{"compound": "ordered Hf0.25Zr0.25Ti0.5O2", "space_group": "Cm, no. 8", "system": "+2.25% [010]/[100] shear strain", "method": "PET-MAD-S 1.6 (machine-learned potential)", "strain energy [meV per atom]": 0.552, "σ_shear [GPa]": 0.710}
{"compound": "TiMo", "space_group": "Cmmm", "system": "+2.25% shear strain between [100] and [010]", "method": "EAM (force field)", "remark": "doubtful: it relaxed to a cell whose proportions differ from the given one's by over 8%", "strain energy [meV per atom]": 2.435, "σ_shear [GPa]": 2.101}
{"compound": "CuPt-ordered InP0.5As0.5", "space_group": "R3m, no. 160", "system": "uniaxial [0001] strain of +1%", "method": "PBE+SOC", "strain energy [meV per atom]": 0.764, "uniaxial normal stress (compression negative) [GPa]": 0.909}
{"compound": "ordered Ge0.75Si0.25O2", "space_group": "P2, no. 3", "system": "(001) biaxial strain, ε = +0.5%", "method": "r²SCAN", "strain energy [meV per atom]": 0.572, "average in-plane stress (σxx + σyy)/2 (tensile > 0) [GPa]": 2.564}
{"compound": "PbSiGe2", "space_group": "Pmm2, no. 25", "system": "ε = +4.5% along [100], all other strain components zero", "method": "PET-OMAD-S (machine-learned potential)", "strain energy [meV per atom]": 14.03, "uniaxial normal stress (compression negative) [GPa]": 3.760}
{"compound": "Al2NP", "space_group": "P3m1, no. 156", "system": "uniaxial [1-100] strain of +2.4%", "method": "PBEsol", "strain energy [meV per atom]": 3.976, "uniaxial normal stress (compression negative) [GPa]": 3.546}
{"compound": "ZrCu2P2", "space_group": "P-3m1, no. 164", "system": "(0001) biaxial strain, ε = +1.6%", "method": "MACE-MPA-0 (machine-learned potential)", "strain energy [meV per atom]": 5.954, "average in-plane stress (σxx + σyy)/2 (tensile > 0) [GPa]": 3.752}
{"compound": "Co3Ru3WTa", "space_group": "P4mm, no. 99", "system": "(001)-plane biaxial strain: +1.5%, cell clamped out of plane", "method": "PET-MAD-S 1.6 (machine-learned potential)", "strain energy [meV per atom]": 10.28, "average in-plane stress (σxx + σyy)/2 (tensile > 0) [GPa]": 8.149}